compound & symmetry & case & theory & remark & result \\
\hline
NbP & P$\bar{6}$m2, #187 & (11$\bar{2}$0) surface, 6.6 Å film & LDA & - & electron work function 4.38 eV \\
Ge5SSe2Te2 & Cm & (010) surface, 8.0 Å film & PBEsol & - & specific surface energy 0.29 J m⁻² \\
hcp Rh & P63/mmc & (11-20) surface, 9.5 Å film & LDA & - & density of states N(E) averaged over approximately E$_{F}$ ± 0.2 eV 1.910 states/eV per atom \\
LiRhAl2 & Fm-3m & (110) surface, 6.4 Å film & PBEsol & - & electron work function 4.25 eV \\
Al$_{5}$AgS$_{8}$ & F$\bar{4}$3m, #216 & $\mathrm{V_{S}}^{×}$ (next to 4 Al), 28-atom cell, from the pure elements & r2SCAN+D3(BJ) & doubtful: it includes the strain energy of another functional's geometry & formation energy E$_{f}$ 4.29 eV \\
ordered Zn$_{0.75}$Cd$_{0.25}$Se & P$\bar{4}$3m, #215 & - & r2SCAN & - & mass per unit volume 5.360 g/cm3; average nearest-neighbor distance ⟨d$_{NN}$⟩ 2.487 Å; a-axis length 5.784 Å; average nearest-neighbor distance around Se (CN = 4) 2.506 Å \\
ordered CdS$_{0.25}$Te$_{0.25}$Se$_{0.5}$ & Pm, #6 & - & PBE0 & - & calculated band-gap energy 2.12 eV \\
MoN & P63/mmc & neutral Mo vacancy (site 2 of 2), 32-atom cell, Mo-rich & PBEsol & - & formation energy E$_{f}$ 0.41 eV \\
TiNb3Mo2C3 & P3m1 & - & r2SCAN & - & density of states N(E) averaged over approximately E$_{F}$ ± 0.4 eV 0.490 states/eV per atom \\
Al$_{5}$CoMoTi & P4/mmm, #123 & - & r2SCAN+rVV10 & - & density of states N(E) averaged over approximately E$_{F}$ ± 0.4 eV 0.652 states/eV per atom \\
FeBiLaScO$_{6}$ & R3, #146 & - & r2SCAN & not the ground state & total magnetic moment per atom 0.50 μB/atom \\
ordered Ga$_{0.2}$Al$_{0.8}$As$_{0.8}$Sb$_{0.2}$ & R3m, #160 & - & PBE & - & G$_{Hill}$ 36.78 GPa; VRH-averaged elastic modulus E 91.89 GPa; C$_{11}$ 115.9 GPa; C$_{12}$ 35.80 GPa; C$_{13}$ 29.99 GPa \\
CdBaAsF & P4/nmm, #129 & (100) surface, 4.4 Å film & rSCAN & - & electron affinity (EA) 2.75 eV \\
ZnMn & Pm$\bar{3}$m, #221 & (110) surface, 6.2 Å film & PBEsol & - & density of states N(E) averaged over approximately E$_{F}$ ± 0.2 eV 0.871 states/eV per atom; degree of spin polarisation around E$_{F}$ -55.35 %; largest on-site spin moment 3.373 Bohr magnetons \\
Cu3Zn & R-3m & - & LDA & - & average volume per atom 11.4 Å³ per atom \\
Al$_{3}$PAsSb & P3m1, #156 & (11$\bar{2}$0) surface, 4.1 Å film & PBE & - & calculated lowest direct bandgap 1.960 eV \\